DFT-r2SCAN predicts that a regular Si-O bond near the interface of monoclinic HfO2(001) on amorphous SiO2 (0.6 Å into the amorphous SiO2 from interface 1, total charge 0, reaction: Si-O + H2 → Si-H + H-O) (remark: one path at one site in one model; the bonds that change differ from those named; may include a change elsewhere in the stack; more than one step, with one saddle converged; not checked against measurements) has a forward barrier height of 2.34 eV and a back-reaction barrier, E<sub>b</sub>,rev of 1.28 eV.
RPBE gives a regular Si-O bond near the interface of amorphous SiO2 on amorphous InGaZnO4 (0.1 Å into the amorphous InGaZnO4 from interface 2, total charge 0, reaction: Si-O + H2 → Si-H + H-O) (remark: one path at one site in one model; an end point may not be fully relaxed; more than one step, with one saddle converged; the path dips below its start; not checked against measurements) a forward barrier height of 1.83 eV.
HISS predicts that an N dangling bond (backed by three Ga) near the interface of Si<sub>3</sub>N<sub>4</sub> on the polar faces of GaN (0.8 Å into the GaN from interface 2, the N face, (000-1), of GaN against Si3N4, total charge 0, reaction: N-H → bare N + H on a nearby anion) (remark: one path at one site in one model; not checked against measurements) has a forward barrier height of 1.00 eV, a back-reaction barrier, E<sub>b</sub>,rev of 0.85 eV and a reaction energy of 0.15 eV.
HISS gives regular Hf-O bond near the a-HfO<sub>2</sub>/a-InGa<sub>3</sub>Zn<sub>2</sub>O<sub>8</sub> interface (1.7 Å into the amorphous HfO2 from interface 1, total charge 0, reaction: Hf-O + H2 → Hf-H + H-O) (remark: one path at one site in one model; not checked against measurements) a forward barrier height of 1.37 eV, a back-reaction barrier, E<sub>b</sub>,rev of 0.76 eV and a reaction energy of 0.61 eV.